Calculated properties

We ran DD-r2SCAN on Ti<sub>Ga</sub>–Va<sub>Ga</sub> in monoclinic gallium oxide (minimum-energy configuration at every charge state) (remark: the spin is unsure; not checked against measurements) and found that its (+1/0) donor level above the valence band is 1.26 eV, its pressure coefficient of ε(+1/0) − E<sub>V</sub> is -21 meV/GPa and its ∂(E<sub>CBM</sub> − ε(+1/0))/∂P is 65 meV/GPa. We ran PBEsol on HSE06 geometries on a Ge dangling bond (backed by two Ge and one Si) (charge -1; 0.1 Å into the Si0.25Ge0.75 from the interface; nearest its centre are Ge at 0.0 Å, Si at 2.5 Å and Ge at 2.5 Å) in a stack of SiO2 on relaxed Si0.25Ge0.75(001) (remark: atoms' shifts narrowly missed their lab check; one small model of the interface; the alloy is an ordered stand-in) and found that its defect-induced initial-state Ge 2p core-level shift for one atom 0.0 Å from the defect center is -1.15 eV, its defect-induced initial-state Si 2p core-level shift for one atom 2.5 Å from the defect center is -0.72 eV, its defect-induced initial-state Ge 2p core-level shift for one atom 2.5 Å from the defect center is -0.52 eV, its defect-induced initial-state Ge 2p core-level shift for one atom 2.6 Å from the defect center is -0.53 eV, its defect-induced initial-state O 1s core-level shift for one atom 3.1 Å from the defect center is -0.28 eV and its defect-induced initial-state O 1s core-level shift for one atom 3.4 Å from the defect center is -0.60 eV. We ran RPBE//r2SCAN+rVV10 on the reaction Ti(NMe2)4 → Ti(NMe2)3* + NMe2* (dissociative adsorption) on adsorbate-free Nb(110) (periodic surface cell, 1.23 nm²) (remark: not checked against measurements; its electronic state is in doubt) and found that its reactant adsorption energy (negative if bound) is 0.27 eV and its reaction energy relative to the separated reactants is 0.66 eV. We ran r2SCAN meta-GGA on an O atom (bonded to 3 In at 2.05 to 2.17 Å) in non-crystalline In-Ga oxide of metal composition In:Ga = 2:1 (pristine, quenched model 6) (remark: such values missed their lab check; a learned potential made the glass) and found that its ¹⁷O C_Q is 3.68 MHz and its η (EFG) is 0.22. When an O atom (of a hydroxyl; neighbours Zn at 1.98 Å (which has 4 O), Zn at 2.15 Å (4 O), In at 2.16 Å (5 O); H at 0.979 Å; 0.98 Å from the defect) at interstitial H (charge -1; as a hydroxyl; nearest metals Zn at 2.3 Å, Zn at 2.4 Å, Zn at 2.5 Å, In at 2.9 Å and Zn at 2.9 Å) in a-In–Ga–Zn–O with cation ratio In:Ga:Zn = 5:1:6 is calculated with LAK on r2SCAN geometries (remark: such values missed their lab check; a learned potential made the glass; it may ionize in a larger cell; metals trap two of the electrons, and in HSE06 such forms are almost never as stable as charge +1; includes a lasting rearrangement of the glass), the ¹⁷O C_Q is -5.96 MHz and the η (EFG) is 0.56. When perovskite-type BaZrO<sub>3</sub> incorporating 1 Ga on the Zr sublattice and 1 H in the interstices per 8 formula units (stress-free P1 cell, most stable ordering found, pseudocubic frame with a ≤ b ≤ c) is calculated with DFT (PBEsol) (remark: not checked against measurements; its symmetry isn't settled), the cell parameter a is 4.145 Å, the b is 4.173 Å, the lattice constant c is 4.174 Å, the volume per f.u. is 72.20 Å³, the mean interoctahedral B–X–B bond angle is 172.7 deg and the max. cell-angle deviation from 90° is 0.6 deg. When Pt<sub>Si</sub>–C<sub>i</sub> in silicon-I (total spin moment of 0 μB in the 0 charge state and 1 μB in the -1 charge state, with a metastable structure in the 0 charge state) is calculated with HSE06 hybrid DFT (remark: the same atoms are lower as another defect), the mass-weighted structural difference ΔQ = (Σ m<sub>i</sub> ΔR_i²)^½ between charge states 0 and -1 is 3.71 amu^½ Å and the largest shift in atomic position between the relaxed 0 and -1 charge states is 0.23 Å. When an In atom (neighbours O at 2.12, 2.15, 2.16, 2.18 and 2.23 Å; nearest metal Zn at 3.01 Å; 4.53 Å from the defect) at an O vacancy holding one H (charge 0; as H on metal; the missing O was bonded to 1 In and 2 Zn; nearest metals Zn at 1.6 Å, In at 2.1 Å, Zn at 2.3 Å, In at 2.9 Å and Zn at 3.4 Å) in non-crystalline In-Zn oxide of metal composition In:Zn = 1:1 is calculated with r2SCAN meta-GGA (remark: a learned potential made the glass; this form is never the stable one in HSE06), the atomic s spin population ρ<sub>s</sub> in the PAW sphere is 0.003 electrons, the p contribution to the atom's net spin in its projector augmented-wave (PAW) sphere is 0.004 electrons and the d-orbital spin population in the atom's PAW sphere is 0.001 electrons. When the post-reaction complex for the gas-phase ligand metathesis TiI₄ + In(CH₃)₃ → Ti(CH₃)I₃ + In(CH₃)₂I (S = 0) is calculated with ωB97X-D3(BJ), the entropy relative to the separated reactants at 298 K and 1 bar is -158.5 J/(mol K), the additional inter-reactant I–In bond distance is 2.83 Å, the I-In MBO (additional reactant–reactant bond) is 0.52 and the Hirshfeld group charge Q of the atoms originating from the first reactant is -0.10 e. We ran harmonic transition-state theory on optB88-vdW//rev-vdW-DF2 on the reaction CH3CH2CH3* → CH3CH2CH2* + H* on Pt(111) (remark: the same calculation in rev-vdW-DF2 missed its lab check on barriers) and found that its log10(k<sub>1</sub>/s⁻¹), forward step, T = 200 °C is 5.2, its log10(k<sub>1</sub>/s⁻¹), forward step, T = 300 °C is 6.4, its log10(k<sub>1</sub>/s⁻¹), forward step, T = 400 °C is 7.3, its log10 of the site-normalized backward rate constant in s⁻¹ at unit coverages, 300 °C is 6.2 and its log10 of the reaction probability per gas-surface collision at 300 °C is -4.5. We ran HSE06 hybrid DFT on Cl occupying the oxygen site in a-InGaZnO<sub>4</sub> cooled from the melt at 270 K/ps (relative to half a molecule each of Cl<sub>2</sub> and O<sub>2</sub>, electron chemical potential at the CBM, O site with original nearest neighbours Zn at 1.87, 1.98 Å and In at 2.08, 2.22 Å) (remark: a learned potential made the glass; not checked against measurements; one site in one model; includes a lasting rearrangement of the glass) and found that its formation energy at charge +1 is 0.89 eV. When the etch step *WF5 + *F → WF6(g) (the W is an adatom, and takes F from the terrace) on W(110) + 0.9 F nm⁻² (terrace) (1.13 nm^2 surface supercell) is calculated with rev-vdW-DF2//r2SCAN+rVV10 (remark: not checked against measurements; the initial surface has a lower form), the reaction energy to the separated products is 3.03 eV and the reaction energy with the products still adsorbed is 1.45 eV.